DFT results

We ran HSE06 on r2SCAN geometries on a Zn atom (bonded to 4 O; 3.13 Å from the defect) at an O vacancy holding one H (charge -1; as H on metal; the missing O was bonded to 2 In and 1 Ga; nearest metals Ga at 2.0 Å, In at 2.4 Å, In at 2.4 Å, Zn at 3.1 Å and Ga at 3.1 Å) in amorphous 2:1:3 indium-gallium-zinc oxide (remark: such values missed their lab check; a learned potential made the glass; it may ionize in a larger cell; metals trap two of the electrons, and in HSE06 such forms are almost never as stable as charge +1; includes a lasting rearrangement of the glass) and found that its ⁶⁷Zn NMR quadrupolar coupling parameter C_Q is 26.5 MHz. We ran rev-vdW-DF2 on Si2Cl6 adsorbed on the N(CH3)2-precovered Si-terminated NbSi2(10-12) surface (3.3 N(CH3)2/nm²) (A = 1.53 nm²) (remark: an adsorbed state may be short-lived) and found that its net charge of the adsorbed species by Bader analysis is -0.05 e, its work function change upon adsorption, ΔΦ is 0.12 eV and its ω_max of the adsorbate (harmonic) is 588 cm^-1. When C on Si's site with added H near the interface of SiO2 on the polar faces of 4H-SiC (1.4 Å into the 4H-SiC from interface 2, the C face, (000-1), of 4H-SiC against SiO2) is calculated with r2SCAN (remark: one site in one model; not checked against measurements), the passivation reaction energy referenced to H2 molecules, with the Fermi level at midgap of 4H-SiC (negative = exothermic) is 0.52 eV. We ran r2SCAN on a Ga atom (with a share of the trapped electrons; neighbours O at 1.89, 1.93 and 1.96 Å; nearest metal Ga at 2.63 Å; 1.49 Å from the defect) at an O vacancy (charge 0; the missing O was bonded to 3 Ga; nearest metals Ga at 1.5 Å, Ga at 1.5 Å, Ga at 2.4 Å, Ga at 3.0 Å and Ga at 3.0 Å) in a-InGaO (In:Ga = 1:2) (remark: a learned potential made the glass) and found that its increase in s-electron count within the atomic sphere relative to the same atom without the defect is 0.08. We ran ωB97X-D3(BJ) on the transition state of the gas-phase protolysis Ti(CH3CH(CH3)O)4 + HCl → Ti(CH3CH(CH3)O)3Cl + CH3CH(CH3)OH (singlet pathway) and found that its imaginary frequency magnitude is 165 cm^-1 and its net Hirshfeld charge on the first reactant moiety is 0.25 e. We ran r2SCAN on an H atom (neighbours Ga at 1.54 Å (which has 3 O); nearest O at 2.45 and 2.68 Å) at interstitial H (charge -1; as H on metal; nearest metals Ga at 1.5 Å, Ga at 2.6 Å, Ga at 2.9 Å, In at 2.9 Å and Ga at 3.0 Å) in a-InGaO (In:Ga = 1:1) (remark: such values missed their lab check, which had only other elements; a learned potential made the glass; usually not the lowest form at this charge; includes a lasting rearrangement of the glass) and found that its quadrupolar coupling C_Q(²H) is 0.081 MHz and its EFG asymmetry parameter η is 0.04. We ran r2SCAN on HSE06 geometries on Sr_Ga in alpha-GaN (charge +1, spin 1, about Cs symmetry, nucleus: Sr with 5 N at 2.30 to 3.00 Å, part of the defect, 2.34 Å from the atom with the most spin) and found that its Voronoi spin population of the atom is 0.087 electrons. We ran HISS + transition-state theory with a kT/h prefactor on Si_2O≡Si dangling bond near the Si(001)/HfSiO4 interface (0.7 Å into the Si from interface 1, the upper (001) face of Si against HfSiO4, total charge -1, reaction: Si-H + H in a bond of the channel → bare Si + H2) (remark: one path at one site in one model; the bonds that change differ from those named; the reactants have a lower arrangement; the same calculation in HSE06 missed its lab check) and found that its log₁₀ of the forward reaction rate (s⁻¹) including zero-point energy at 125 °C is 0.1 and its log₁₀ of the forward reaction rate (s⁻¹) including zero-point energy at 400 °C is 5.6. When a surface Al atom (bonded to 3 N and F; 1.8 Å below the adsorbate-free surface's top heavy atom; one of 2 alike) beside intact adsorbed HBr on AlN(0001) with a 3:4 ratio of adsorbed F to top-layer Al (at a coverage of 1.00/nm²) is calculated with PBEsol ΔSCF on r2SCAN+rVV10 geometries (remark: its lab check passed, but had no case like this; the slab has an unscreened polarization field; the slab's own field lowers the top's lines by roughly 0.55 eV against the substrate's; its calibration, in a metal, may not carry over; at best metastable, as a reacted form is lower; a bond of the surface opens), the Al 2p3/2 core-level binding energy (CLBE, from the surface's pre-adsorption vacuum level, aligned to one measured peak) is 80.73 eV. We ran r2SCAN on an O atom (bonded to 4 In; 3.55 Å from the defect) at an O vacancy (charge +2; the missing O was bonded to 3 In and 1 Zn; nearest metals In at 2.2 Å, In at 2.4 Å, In at 2.4 Å, Zn at 2.9 Å and Ga at 3.5 Å) in amorphous 2:1:1 indium-gallium-zinc oxide (remark: such values missed their lab check; a learned potential made the glass; includes a lasting rearrangement of the glass) and found that its C_Q (e²qQ/h) of ¹⁷O is -1.99 MHz and its EFG asymmetry parameter η is 0.58. We ran r2SCAN on a silicon vacancy close to the interface between an Al2O3 overlayer and 4H-SiC(0001) (4.0 Å into the 4H-SiC from interface 2, the C face, (000-1), of 4H-SiC against Al2O3, at a site bonded to 4 C, Fermi level at the VBM of 4H-SiC, against Si) (remark: one site in one model; the defect moves or rebonds away from this site; includes a wider rearrangement of the stack; involves a charge that breaks a bond of the interface's own; not converged with the cell's size; not checked against measurements) and found that its formation energy, charge state -2 is 9.21 eV and its formation energy, charge state -3 is 9.47 eV. We ran r2SCAN+rVV10 on the reaction Si-O + HCl → Si-Cl + H-O of one molecule with one Si-O bond in a-MgSiO3 (a single Si–O bond of 1.57 Å picked for a low-lying TS, where the attacked Si has 4 O neighbours and the leaving O has 1 Si and 1 Mg, inclined at 117° to the bond, in the reacted structure) (remark: a learned potential made the glass; other bonds change too; the molecule splits at another bond first; the attacked bond doesn't fully break) and found that its Si(attacked)–O(leaving) distance is 1.72 angstrom, its Si–Cl_mol distance at the attacked Si is 2.19 angstrom, its Cl(molecule)–H(transferred) distance is 2.35 angstrom and its separation between the departing oxygen and the hydrogen being transferred is 0.98 angstrom.